DFT results

[WC] In4NTe3 in Pm-3m, no. 221 (remark: doubtful: it includes the strain energy of another functional's geometry): mixing enthalpy with respect to Fm-3m InTe and Fm-3m InN = 480.6 meV per atom